When MeCN adsorbed on α-cristobalite SiO2(101) with 4.9 single silanols per nm² (coverage 0.61 × 10¹⁴ cm⁻², molecular state) is calculated with HSE06-D3//r2SCAN+rVV10 (remark: the same calculation in r2SCAN+rVV10 missed its lab check), the adsorption energy (negative if bound) is -0.72 eV.